[r2SCAN on r2SCAN+rVV10 geometries] clean m-HfO₂(1̄11), F atom (bonded to Hf of the surface) of reacted CF2 (split into CF (on Hf and O) and F (on Hf)), at a coverage of 0.76/nm² (remark: other products may be lower): Bader atomic charge q(F) in the electronic ground state = -0.73 e, net Bader charge of the core-ionized fluorine atom, core-hole charge included = 0.02 e, core-hole-induced increase in the adsorbate's Bader electron count (overestimates CT) = 0.24